Simulation summary

According to r²SCAN, H at a vacancy trap site in elemental tantalum (Ta) [Im-3m, No. 229] (remark: not checked against measurements) has a log10 of the vacancy-to-host-atom ratio at which half of the hydrogen is trapped at 100 °C of -5.3, a log10 of the vacancy-to-host-atom ratio at which half of the hydrogen is trapped at 400 °C of -3.1 and a log10 of the vacancy-to-host-atom ratio at which half of the hydrogen is trapped at 800 °C of -2.2.
At the binary-encounter-Bethe (BEB) theory on Hartree-Fock orbitals with an ωB97M-V threshold level, gaseous SiFCl (name: chlorofluorosilylene) shows a maximum total electron ionization cross section σ_max of 6.79 Å².
According to ωB97X-D3(BJ), the gas-phase protolysis Ti(N(CH3)2)3Cp + HCl → Ti(N(CH3)2)2CpCl + HN(CH3)2 has a d(Ti–Cl) of the new bond in the first product of 2.29 angstrom, a Mayer bond index for the Ti-Cl bond formed in the first product of 1.06, a q_Hirshfeld(Ti) in product 1 of 0.39 e, a H-N distance (new bond, second product) of 1.01 angstrom and a Mayer bond order between the newly bonded H and N atoms in the second product of 0.98.
According to HSE06 on r²SCAN+rVV10 geometries, P21/c HfO2 with 6.25% of the cations replaced by Ce (-1% biaxial strain relative to the polar phase's (111) plane, lowest-energy orientation for this phase, one Hf30Ce2O64 SQS cell) (remark: not checked against measurements; the monoclinic phase is strongly distorted) has a calculated band gap (counting any defect levels) of 4.19 eV.
According to r²SCAN+rVV10 + harmonic transition-state theory on rescaled r²SCAN geometries and vibrations, H hopping between interstitial positions in zirconium (Zr) [P63/mmc, No. 194] (near-isotropic diffusion, taken in the slowest direction, tunnelling not included) (remark: the same calculation in r2SCAN missed its lab check on activation energies) has a log10 of the diffusion coefficient in m²/s at 100 °C of -12.7, a log10 of the diffusion coefficient in m²/s at 400 °C of -9.8, a log10 of the diffusion coefficient in m²/s at 800 °C of -8.5, an apparent activation energy of the diffusion coefficient at 400 °C of 0.48 eV and a common logarithm of the diffusion frequency factor D₀ in m²/s at 400 °C of -6.3.
According to DD-r²SCAN, an interstitial C atom (C_i) in aluminium nitride (AlN) (net magnetization 1 μB (q = +1), 2 μB (q = 0)) (remark: the spin is unsure) has a total mass-weighted distortion ΔQ (+1/0) of 1.47 amu^½ Å and a maximum atomic displacement between charge states +1 and 0 of 0.24 angstrom.
According to r²SCAN, an H on metal at interstitial H (charge -1) in amorphous In-Ga-Zn oxide (In:Ga:Zn = 2:1:1) (remark: such values missed their lab check, which had only other elements; a learned potential made the glass; some sites include a lasting rearrangement of the glass; most sites probably have a lower form) has a size of the quadrupole coupling C_Q of ²H (mean over the 5 sites where it's bonded to 1 In and 1 Ga) of 0.052 MHz and a size of the quadrupole coupling C_Q of ²H (mean over the 5 sites where it's bonded to 1 In and 1 Zn) of 0.058 MHz.
At the optB88-vdW//r²SCAN+rVV10 level, the reaction N-H* + SiMe3(NEt2) → N-SiMe3* + HNEt2 (SiMe3(NEt2) = (diethylamino)trimethylsilane) on amorphous Si3N4 with 4.3 NH2 and 4.3 NH per nm² (1.16 nm² cell) (remark: not checked against measurements; its edge-sharing tetrahedra may be unusually reactive; one patch of a glass that a learned potential made; the slab has a lower form) shows a reaction energy with the products still adsorbed, referenced to the separated reactants of -1.16 eV, a ΔE, separated reactants → separated products of -0.40 eV, an overall energy change from isolated reactants to isolated products (with annealing of the surface) of -0.54 eV and a reaction energy for desorption of the gaseous product of 0.76 eV.
According to a mean-field microkinetic model on optB88-vdW//rev-vdW-DF2 (worse than guessing on published processes), thermal atomic layer deposition of Ir on Ir(111) from IrCl(CO)3 and HCOOH, with IrCl(CO)3 dosed first (doses: 10 Pa for 2 s then 100 Pa for 10 s, with 5 s purges) (remark: this model missed its lab check; the model has no sink for the precursor's carbon, so any that stays limits growth) has an ALD window start temperature (temperature scan 50 to 400 °C) of 75 °C.
At the r²SCAN+rVV10 level, one Xe atom in non-crystalline SiOCN with 11 atom % H (represented by Si40O40N18C10H14) (saddle-point configuration at one model cell's migration bottleneck, inside a ring containing 7 Si, 2 N and 5 O, centre 1.79 Å from the nearest atom of the guest-free glass, minimum guest–host distance 2.66 Å (Xe–O)) (remark: the glass is a bond-switching model) shows a Xe Bader charge of 0.08 e, a max. glass-atom displacement of 1.56 angstrom and a ΔE_strain of the amorphous host of 2.59 eV.
At the r²SCAN level, Ti [P63/mmc] (in tension along [0001], other stresses relaxed) (remark: in r2SCAN the structure is unstable, or nearly so, even before it's strained) shows an elastic strain energy per atom under a tensile strain of 1% of 0.9 meV atom⁻¹, an elastic strain energy per atom under a tensile strain of 2.5% of 5.2 meV atom⁻¹, an elastic strain energy per atom under a tensile strain of 5% of 20.5 meV atom⁻¹, an elastic strain energy per atom under a tensile strain of 7.5% of 45.6 meV atom⁻¹, an elastic strain energy per atom under a tensile strain of 10% of 78.8 meV atom⁻¹ and an elastic strain energy per atom under a tensile strain of 12.5% of 117.6 meV atom⁻¹.
According to GGA-PBEsol, Si-doped t-HfO2 (P42/nmc, 6.25% Si on cation sites) (+3% biaxial strain relative to the polar phase's (111) plane, lowest-energy orientation for this phase, one Hf30Si2O64 SQS cell) (remark: not checked against measurements; the tetragonal cell is distorted, and is tetragonal only on average) has a one third of the trace of the optical dielectric tensor of 4.98.